DFT results

gas-phase abstraction from SiCl(CH₃)₃ by SiH₃ to form Si(CH₃)₃ and SiH₃Cl by transition-state theory with Eckart tunneling on PBE0-D3(BJ)//ωB97X-D3(BJ) => log₁₀ of the rate coefficient in cm³ molecule⁻¹ s⁻¹ at 100 °C in the high-pressure limit -24.8, log₁₀ of the rate coefficient in cm³ molecule⁻¹ s⁻¹ at 200 °C in the high-pressure limit -22.4, log₁₀ of the rate coefficient in cm³ molecule⁻¹ s⁻¹ at 300 °C in the high-pressure limit -20.8, log₁₀ of the rate coefficient in cm³ molecule⁻¹ s⁻¹ at 400 °C in the high-pressure limit -19.6
hydroxyl-terminated α-Al₂O₃(0001) at a bridging OH coverage of 15.3 nm⁻², C atom (in C12H27HfO3; bonded to 3 H and C; one of 9 alike) of the adsorbed product of the step O-H* + Hf(OtBu)4 → O-Hf(OtBu)3* + tBuOH, coverage = 0.73/nm2 by PBEsol ΔSCF on r2SCAN+rVV10 geometries (remark: not checked against measurements; the product may have lower forms) => core-level C 1s binding-energy shift (relative to C bonded to 3 H and C in gaseous Hf(OtBu)4) -1.34 eV
gaseous RuI2, name: ruthenium diiodide by binary-encounter-Bethe (BEB) theory on Hartree-Fock orbitals with an ωB97M-V threshold (remark: not checked against measurements; its ionization threshold is unsure; Hartree-Fock's electronic state may differ from DFT's) => 70 eV total electron ionisation (EI) cross-section 14.7 Å², 100 eV total electron ionisation (EI) cross-section 13.6 Å², 200 eV total electron ionisation (EI) cross-section 10.2 Å², 500 eV total electron ionisation (EI) cross-section 5.75 Å², 1000 eV total electron ionisation (EI) cross-section 3.44 Å²
Ge(100)-(2×1) with the dangling bond of each dimer atom saturated by H, cell's unreacted Ge-H bonds (3, held in place) around the step Ge-H* + Hf(NEtMe)4 → Ge-Hf(NEtMe)3* + HNEtMe, computational cell 1.3 nm² in area by PBEsol Born charges (remark: not checked against measurements; rough, from few k-points) => total stretching-mode intensity I_IR before the reaction step (surface-normal field) 77 km/mol
amorphous InGaZnO₄, Ga atom (bonded to 4 O; 3.19 Å from the defect) at interstitial H (charge -1; as a hydroxyl; nearest metals Zn at 2.3 Å, Ga at 2.5 Å, Zn at 2.8 Å, Ga at 2.9 Å and Ga at 3.2 Å) by r2SCAN (remark: not checked against measurements; a learned potential made the glass; it may ionize in a larger cell; metals trap two of the electrons, and in HSE06 such forms are almost never as stable as charge +1; includes a lasting rearrangement of the glass; without the cell's charged background, about 0.2 eV higher per unit of positive charge; with the core hole its sign may differ) => Ga 1s binding energy shift without final-state effects, relative to the Ga average in the defect-free film 0.13 eV, ΔE_B(Ga 1s, initial state) with respect to the same site in the defect-free cell -0.15 eV
an adatom of S on free-standing monolayer 1T-HfS2 by HSE06 (remark: a charge is only barely stable; such values missed their lab check) => transition level (0/−2) above E_v 2.12 eV, transition level (0/−2) below E_c 0.06 eV, defect level ε(0/-2) with respect to the vacuum level -4.94 eV
dimerized Si(100)-(2×1) surface saturated with one H atom per dimer atom, (tert-butyl)phosphine adsorbed, A = 1.18 nm², P = 10 Pa by transition-state theory on ωB97M-V//r2SCAN+rVV10 (remark: not checked against measurements) => log10 of the equilibrium fractional coverage by the intact molecule at 250 °C, ignoring reactions -8.7
zinc-blende InP in F-43m, Ir on In's site, net spin 2 μB at charge 0 and 3 μB at charge -1 by HSE06 (remark: the spin is unsure; such barriers missed their lab check, and real ones can be far lower) => classical electron capture barrier at charge 0 from the configuration coordinate diagram 0.03 eV, Marcus activation energy for electron capture by the defect in charge state 0 0.03 eV, E_b (Marcus), hole capture, q = -1 1.05 eV